First-principles data

chalcopyrite CdSiP2, Ge_Cd, 1/10 substitution
functional: DD-r2SCANH
calculated largest eigenvalue gap in the neighborhood of the Fermi level: 0.913 eV
calculated occupied-unoccupied gap: 0.639 eV
experiment: undoped CdSiP2 (chalcopyrite, I-42d): band gap 2.2 eV (298 K)